First-principles data

formula	space group	functional	result
KScS4	P4/nbm, no. 125	r²SCAN	me* in the ab plane 0.59 m_e; me* along c 11 m_e
HfAlSi	Cmcm	r²SCAN	λ_dip (reflectance) 660 nm; reflectance at the dip 46 %